{"compound": "KNa4Ca4(AsO4)4F", "space_group": "I-4", "method": "DFT (PBEsol)", "mean linear thermal expansion at 300 K in the full quasi-harmonic approximation by PBEsol [10⁻⁶/K]": 21.5, "share of the positive part of the expansion at 300 K that modes with a negative Grüneisen parameter cancel, by PBEsol [%]": 0.00}
{"compound": "NaAgPa2N4", "space_group": "P-3m1", "method": "HSE06 hybrid DFT", "static permittivity": 18.8}
{"compound": "molybdenum aluminum germanide Mo2AlGe3", "space_group": "P4mm", "method": "Meep, on r2SCAN", "wire-grid extinction ratio at 365 nm [dB]": 48.3, "wire-grid transmittance at 365 nm [%]": 58}
{"compound": "magnesium zirconium nitride Mg2Zr3N5", "space_group": "I4/mmm", "method": "r2SCAN+rVV10", "energy of formation [eV/atom]": -1.74}
{"compound": "ReB2-type ruthenium diboride", "space_group": "P63/mmc", "system": "(21-30) surface plane", "method": "r2SCAN meta-GGA", "work function [eV]": 5.08}
{"compound": "Cu2Ge3O8", "space_group": "C2/m", "method": "r2SCAN+U", "lowest optical vibration at Γ [cm⁻¹]": 153}
{"compound": "K3Na2AlGe2S8", "space_group": "P1", "system": "temperature: 300", "method": "Boltzmann equation in r2SCAN", "mean lattice thermal conductivity in r2SCAN at 300 K [W/(m K)]": 0.50, "lattice thermal conductivity in its worst direction at 300 K by the Boltzmann equation in r2SCAN [W/(m K)]": 0.38, "ratio of the best direction's lattice thermal conductivity to the worst's at 300 K by the Boltzmann equation in r2SCAN": 1.69, "mean width of the phonons, as a share of their frequency, at 300 K by the Boltzmann equation in r2SCAN [%]": 7.52, "share of the lattice thermal conductivity that is tunnelling between modes at 300 K by the Boltzmann equation in r2SCAN [%]": 49.20}
{"compound": "Cd17Ge2Te17", "space_group": "Pmm2", "system": "gap: HSE06, wavelength: 589, thickness: 500", "method": "r2SCAN+rVV10 with independent particles and HSE06's gap, at long wavelengths", "long-wave refractive index by independent particles": 2.82, "long-wave birefringence by independent particles": 0.046}
{"compound": "mercury niobium oxide HgNbO3", "space_group": "P41212", "method": "r2SCAN meta-GGA", "energy of formation [eV/atom]": -2.14}
{"compound": "CuGeO3", "space_group": "Pmma", "method": "HSE06 hybrid DFT", "energy of formation [eV/atom]": -1.33}
{"compound": "MgCrP2O7", "space_group": "P-1", "method": "r2SCAN+U", "shear modulus [GPa]": 62, "Young's modulus [GPa]": 158}
{"compound": "LiMg intermetallic", "space_group": "Fd-3m", "method": "r2SCAN meta-GGA", "net moment [μB/atom]": 0.00}